DFT results

When solid Zn(C14H28N3OS)2 (C14H28N3OS has SMILES CC(C)N(C(=O)N=C([S-])N(C(C)C)C(C)C)C(C)C) (molecular crystal, space group P21, 2 formula units per primitive cell) is calculated with rev-vdW-DF2 (remark: this method missed its lab check on differences between like compounds; this functional's sublimation energies depend on the pseudopotentials), the ΔE_sub (static, no vibrations) is 184.3 kJ/mol, the subl. enthalpy (298 K) is 181.6 kJ/mol, the intermolecular cohesive energy (molecules fixed in their crystal conformation) is 196.1 kJ/mol and the molecular relaxation energy (gas-phase minimum minus isolated molecule at its crystal geometry) is -11.8 kJ/mol.

We ran LDA on r²SCAN+rVV10 geometries on a freestanding ZrO2 membrane with (011) faces and 3 cation layers, derived from the polar oIII polymorph (Pca2_1) (polar axis c, bare, faces named by its polarization as cut) (remark: not checked against measurements; the film left that phase as it relaxed, and what it became depends on the search) and found that its surface excess energy per unit area relative to the parent crystal, averaged over both sides is 1.609 J m⁻², its ΔE vs. bulk monoclinic (P21/c) is 1306.8 meV per cation and its vacuum-level shift on going from the negatively to the positively polarised face is -1.23 eV.

When the etch step (*O)(*Si)(*SiH)SiH + HCl(g) → (*Si)(*SiH)SiHCl + *OH (HCl breaking the Si-O back bond; O inserted in one of its back bonds) on Si(100)-(2×1), with one H on each dimer atom (1.18 nm² cell) is calculated with r²SCAN+rVV10 (remark: not checked against measurements), the E_ads = E(surface + reactant) − E(surface) − E(reactant) is -0.30 eV and the relative energy of the product (separated reactants = 0) is 0.52 eV.

We ran scalar-relativistic ωB97M-V on an isolated B⁰–Mn⁰ atom pair (lowest electronic state found, relative to the separate atoms) (remark: not checked against measurements) and found that its energy relative to the separated atoms at R = 0.1 Å is 9060.0 eV, its energy relative to the separated atoms at R = 0.125 Å is 6343.1 eV, its energy relative to the separated atoms at R = 0.15 Å is 4654.5 eV, its energy relative to the separated atoms at R = 0.2 Å is 2704.8 eV, its energy relative to the separated atoms at R = 0.25 Å is 1675.1 eV and its energy relative to the separated atoms at R = 0.3 Å is 1094.3 eV.

When dissociative electron attachment to gas-phase TaFCl4 yielding F⁻ and TaCl4 is calculated with r²SCAN-D4//ωB97X-D3(BJ) (remark: not checked against measurements), the thermodynamic threshold energy at 0 K is 2.22 eV.

When the transfer of one H atom from adsorbed C6H6 to the Rh(211) surface to leave adsorbed cyclo[CCHCHCHCHCH] is calculated with harmonic transition-state theory on optB88-vdW//rev-vdW-DF2 (remark: the same calculation in rev-vdW-DF2 missed its lab check on barriers), the log10 of the forward rate coefficient in s⁻¹ at 200 °C is 3.9, the log10 of the forward rate coefficient in s⁻¹ at 300 °C is 5.6, the log10 of the forward rate coefficient in s⁻¹ at 400 °C is 6.8, the log₁₀(k_−1/s⁻¹), reverse step, per site with θ = 1 for each reacting adsorbate, T = 300 °C is 7.1 and the log10 of the reactive sticking probability at 300 °C is 0.0.

We ran LAK on r²SCAN geometries on a Ga atom (bonded to 4 O; 3.73 Å from the defect) at an O vacancy (charge 0; the missing O was bonded to 3 Ga; nearest metals Ga at 1.3 Å, Ga at 1.7 Å, Ga at 3.0 Å, Ga at 3.2 Å and Ga at 3.3 Å) in Ga2O3 in the amorphous phase (remark: such values missed their lab check; a learned potential made the glass; includes a lasting rearrangement of the glass) and found that its ⁷¹Ga C_Q is -13.1 MHz.

When the reaction Si-C + H2 → Si-H + H-C of one molecule with one Si-C bond in hydrogenated amorphous SiCN with 39 atomic percent hydrogen (simulated as Si36N22C28H54) (at one 1.95 Å bond picked for a low transition state, with the attacked Si bonded to 2 N and 2 C, and the leaving C to 1 H and 3 Si at angles of 85°, 108° and 122° to the bond) is calculated with r²SCAN+rVV10 (remark: this method missed its lab check on reaction energies; the glass is a bond-switching model), the ΔE_rxn (vs. free molecule + empty glass, negative = favourable) is -0.50 eV.

When a Zn atom (bonded to 4 O; 3.75 Å from the defect) at interstitial H (charge -1; as H on metal; nearest metals In at 1.9 Å, In at 1.9 Å, Zn at 2.9 Å, Ga at 3.1 Å and Zn at 3.7 Å) in amorphous InGaZnO4 quenched at 270 K/ps is calculated with r²SCAN (remark: not checked against measurements; a learned potential made the glass; usually not the lowest form at this charge; without the cell's charged background, about 0.2 eV higher per unit of positive charge; with the core hole its sign may differ), the Zn 1s XPS binding energy shift (initial-state approximation) referenced to the mean of all Zn sites in the defect-free film is -0.12 eV and the Zn 1s BE shift (initial state only, same atom, defective minus pristine) is 0.07 eV.

When the band of the O-H stretch of OH bonded to two Al (one mode per cell) at the reacting site after the step O-H* + O-MoF5* → (O)2MoF4* + HF (earlier: MoF6 binds at O-H and loses F as HF) on hydroxylated (0001) surface of α-Al2O3 at a bridging OH coverage of 15.3 nm⁻² (1.4 nm² cell) is calculated with rev-vdW-DF2 (remark: the product may have lower forms), the average length of the stretching bonds is 0.971 Å.

We ran ωB97M-V//ωB97X-D3(BJ) on dissociative electron capture by PtH yielding Pt⁻ + H in the gas phase (remark: not checked against measurements) and found that its thermodynamic threshold energy at 0 K is 1.69 eV.

We ran LAK on r²SCAN geometries on Si3Ge in the P-4m2 structure with 1.56% substitution of Ge by P (dopant density 1.9×10²⁰ cm⁻³) (ordered alloy, periodic array of neutral dopants, at the undoped r2SCAN lattice, no spin-orbit coupling) (remark: the same calculation in HSE06 missed its lab check) and found that its calculated electron-induced band gap change in the pristine host (jellium model, equal carrier density) is 0.002 eV.

When the gas-phase reaction PtI → Pt + I is calculated with ωB97M(2)//PBE0-D3(BJ) (remark: not checked against measurements; spin-orbit coupling is treated only roughly; a ground state's spin is unsure; the program warned about an electronic state), the bond dissociation enthalpy, ΔH_298 is 232.6 kJ/mol.

When body-centered cubic Mo(100) with one adsorbed C atom in each surface cell (159 Å² surface cell) is calculated with LAK + Boltzmann transport (remark: the same calculation in r2SCAN missed its lab check; the bare face reconstructs in this cell), the drift-momentum loss fraction 1 − p on electron scattering (specular = 0) is 0.738, the excess resistivity × film thickness per surface, thick-film limit is 9.93 μΩ cm nm, the diffuse electron scattering cross section per defect is 16.7 Å² and the excess ρ·t over the clean surface for a normalized defect density of 1 nm⁻² is 2.24 μΩ cm nm.

We ran LAK on r²SCAN geometries on an In atom (bonded to 6 O; to 5 O without the defect; 2.57 Å from the defect) at interstitial H (charge +1; as a hydroxyl; nearest metals Zn at 2.4 Å, In at 2.6 Å, Zn at 2.6 Å, Ga at 2.7 Å and In at 2.8 Å) in amorphous In-Ga-Zn-O (In:Ga:Zn = 2:1:1) (remark: such values missed their lab check, which had only other elements; a learned potential made the glass; includes a lasting rearrangement of the glass; the sign means little, as η is near 1) and found that its quadrupole coupling constant C_Q of ¹¹⁵In is 148 MHz.

We ran rev-vdW-DF2//r²SCAN+rVV10 on SO2 adsorbed on α-cristobalite SiO2(101) with 2.4 OSiMe3 and 2.4 OH per nm² (coverage 0.61 per nm², reacted: CH3SO2 (with CH3 from the surface, on Si)) (remark: not checked against measurements; one of several forms of this termination; other products may be lower) and found that its reactive adsorption energy relative to the gas-phase molecule (negative = exothermic) is -1.09 eV.

When the gas-phase reaction Ti(N(CH3)2)3Cp → Ti(N(CH3)2)2Cp + N(CH3)2 is calculated with r²SCAN-D4//PBE0-D3(BJ) (remark: not checked against measurements), the molar enthalpy of reaction at 298 K is 270.5 kJ/mol.

When the reaction N-H* + TiCl4 → N-TiCl3* + HCl at a full inhibitor layer of acetylacetone (enol) (bound by Hacac + NH2* → C5H7O2* + NH3; 3.4 per nm²), less one molecule per cell, on amorphous Si3N4 surface with 4.3 NH2 nm⁻² and 4.3 NH nm⁻² (1.16 nm² cell) is calculated with r²SCAN+rVV10 (remark: one patch of a glass that a learned potential made; the slab has a lower form), the reacting Ti-N distance at the transition state is 1.94 Å, the reacting N-H distance at the transition state is 1.95 Å, the reacting Ti-Cl distance at the transition state is 3.70 Å and the reacting H-Cl distance at the transition state is 1.30 Å.

When Ge_Sn in free-standing monolayer 1T-SnS2 is calculated with dielectric-dependent range-separated hybrid r²SCAN (remark: the defect holds the carrier little better than the perfect sheet does; one charge is never the lowest in HSE06 (negative U); such values missed their lab check), the donor level (0/+) above E_v is 0.40 eV, the donor level (0/+) below E_c is 3.19 eV and the charge-state transition energy E(+1/0) on the absolute vacuum scale is -7.63 eV.

When N incorporated interstitially just under the mixed Al–Ir termination of IrAl(110) (2.0 N atoms/nm², most stable site 2.15 to 4.3 Å deep) is calculated with r²SCAN+rVV10 on rescaled rev-vdW-DF2 geometries (remark: the same calculation in rev-vdW-DF2 missed its lab check on pure metals; a whole plane shifted sideways, so it may depend on the slab's size), the reaction energy ΔE for NH3(g) → absorbed N + 3/2 H2(g) (ΔE < 0 exothermic) is 4.44 eV and the relative energy (on-surface nitrogen taken as zero) is 3.27 eV.

We ran harmonic transition-state theory on rev-vdW-DF2 on the reaction CH2NH2* → CHNH2* + H* on Si-terminated TaSi2(10-12) (remark: this method missed its lab check on barriers; the surface itself rearranges) and found that its log₁₀(k_−1/s⁻¹), reverse step, per site with θ = 1 for each reacting adsorbate, T = 300 °C is 5.4.

We ran HSE06 on r²SCAN+rVV10 geometries on polar orthorhombic Hf0.75Zr0.25O2 (space group Pca2₁) (stress-free, one quasi-random Hf24Zr8O64 cell, lowest unconstrained path found for polarization reversal in 32 formula units) (remark: not checked against measurements) and found that its activation barrier for ferroelectric switching is 69.5 meV per formula unit.

We ran harmonic transition-state theory on RPBE//rev-vdW-DF2 on SiClCH2CHCH2(a) → SiCH2CHCH2(a) + Cl(a) on the Si-terminated (111) face of NiSi2 and found that its log10 of the forward rate coefficient in s⁻¹ at 200 °C is 6.1, its log10 of the forward rate coefficient in s⁻¹ at 300 °C is 7.2, its log10 of the forward rate coefficient in s⁻¹ at 400 °C is 8.0 and its log₁₀(k_−1/s⁻¹), reverse step, per site with θ = 1 for each reacting adsorbate, T = 300 °C is 6.5.

When gaseous In(dmae)3 (dmae: 2-dimethylaminoethoxo) is calculated with PBE0-D3(BJ), the magnitude of the dipole moment is 3.23 D, the energy of the highest-lying occupied molecular orbital is -6.14 eV, the calculated E_LUMO − E_HOMO is 5.85 eV, the ZPVE is 1141.5 kJ/mol, the S°_298 is 663 J/(mol K) and the harmonic IR peak position of the most intense band is 2990 cm-1.